Computed values

Ge2 La1 Pd1 [Cmcm] | vdW-DF2 | mean density of states in a window of roughly ±0.2 eV centred on EF: 0.412 states/eV per atom
Ta2Nb4CN5 [C2/m], (100) surface, 11.3 Å film | r²SCAN | mean density of states in a window of roughly ±0.2 eV centred on EF: 0.287 states/eV per atom
perovskite calcium ruthenium trioxide (001), 10.6 Å thick | PBEsol | mean density of states in a window of roughly ±0.2 eV centred on EF: 0.502 states/eV per atom | near-EF spin polarization: -3.93 %
Cs2WBr6 [Fm-3m] | mBEEF | mean density of states in a window of roughly ±0.2 eV centred on EF: 1.461 states/eV per atom